Simulation summary

Within ωB97X-D3(BJ), the gas-phase conversion of WOCl₄ to WOBrCl₃ via protonolysis by HBr with release of HCl is found to have a reacting W-Cl bond length in reactant 1 of 2.28 angstrom, a Mayer bond index for the W-Cl bond that reacts in the first reactant of 1.10, a W Hirshfeld charge (first reactant) of 0.69 e, a length of the hydrogen–bromine bond that reacts in the second reactant of 1.42 angstrom and a MBO(H–Br) for the reacting bond in the second reactant of 0.99.
the gas-phase conversion of W(CH₃O)₂Cl₃ to W(CH₃O)₃Cl₂ via protonolysis by CH₃OH with release of HCl was studied in ωB97X-D3(BJ), where its reacting W-Cl bond length in reactant 1 equals 2.26 angstrom, its Mayer bond index for the W-Cl bond that reacts in the first reactant equals 1.16, its W Hirshfeld charge (first reactant) equals 0.64 e, its length of the hydrogen–oxygen bond that reacts in the second reactant equals 0.96 angstrom and its MBO(H–O) for the reacting bond in the second reactant equals 0.98.
Within ωB97X-D3(BJ), the gas-phase TS for protolytic formation of WOCl₂F₂ from WOCl₃F and HF with release of HCl (reaction path with spin multiplicity 1) is found to have a d(W–Cl) of the breaking bond of 2.62 angstrom, a Mayer bond index of the breaking W···Cl bond of 0.53, a d(H–F) of the breaking bond of 1.12 angstrom, a Mayer bond index of the breaking H···F bond of 0.50, a W-F distance (forming bond) of 2.12 angstrom and a Mayer bond order of the forming W-F bond of 0.45.
Within ωB97X-D3(BJ), the reactant-side complex (gas-phase ligand exchange, WCl₅ + Ga(CH₃)₃ → W(CH₃)Cl₄ + Ga(CH₃)₂Cl) (S = 1/2) is found to have a W–Cl separation for the bond that undergoes scission in the reaction of 2.33 angstrom, a Mayer bond order for the tungsten–chlorine bond that undergoes cleavage in the reaction of 0.94, a Ga–C separation for the bond that undergoes scission in the reaction of 1.99 angstrom, a Mayer bond order for the gallium–carbon bond that undergoes cleavage in the reaction of 1.00, a r_W–C (bond formed during the reaction) of 3.87 angstrom and a W-C Mayer bond order (bond formed by the reaction) of 0.04.